Simulation summary

ordered ZrS0.25Se1.75, isolated sheet, strained +3% along both in-plane axes / DFT-PBE / ionization potential 5.9 eV
GaSe, sheet, +1% uniaxial strain along a shortest lattice vector / DFT-PBE / ionization potential 5.8 eV
ordered GaSe0.5S0.5, isolated sheet / HSE06@PBE / ionization potential 6.5 eV
BiSbSTe2, isolated sheet / DFT-PBE (remark: doubtful) / ionization potential 6.1 eV
GeSb2Te4, isolated sheet / DFT-PBEsol / ionization potential 4.8 eV
AsSbSTe2, isolated sheet / LAK (remark: doubtful) / ionization potential 5.8 eV
BiSbTe3, isolated sheet, strained +1.6% along both in-plane axes / DFT (LDA) / ionization potential 5.4 eV
W3S4Se2, sheet, +1.5% uniaxial strain along a shortest lattice vector / DFT-PBEsol (remark: doubtful) / ionization potential 5.3 eV
PtSSe, isolated sheet, strained +1% along both in-plane axes / DFT (LDA) / ionization potential 6.1 eV
MoO3, sheet, +2% biaxial strain in its plane / DFT-PBEsol / ionization potential 8.6 eV
Re3Te2Se2Br, isolated sheet, strained +0.5% along both in-plane axes / DFT-PBE / ionization potential 5.9 eV
GeSe, isolated sheet, strained -2% along both in-plane axes / PW91 / ionization potential 4.5 eV
Hf2SnS3Se3, sheet, -3% biaxial strain in its plane / HSE06@PBE / ionization potential 6.1 eV
tin sulfide (SnS), isolated sheet, strained +3% along both in-plane axes / DFT-PBE / ionization potential 4.9 eV
Sb2SeTe2, isolated sheet, +1% uniaxial strain along the shortest lattice vector / HSE06@PBE (remark: doubtful) / ionization potential 5.6 eV
SnO, sheet, +2.25% uniaxial strain in its plane, at right angles to a shortest lattice vector, other dimensions held / DFT-PBE / ionization potential 5.3 eV